Computed values

With HSE06-D3(BJ)//r²SCAN+rVV10, we obtain for MoO2Cl2 adsorbed on a full inhibitor layer of bis(dimethylamino)dimethylsilane (bound by SiMe2(NMe2)2 + H* → SiC4H12N* + C2H7N; 1.7 per nm²) on amorphous HfO2 with 6.7 OH/nm² (1.19 nm² surface unit cell) (remark: not checked against measurements; includes a rearrangement of the surface; one patch of a glass that a learned potential made) a molecular adsorption energy (negative if bound) of -1.73 eV.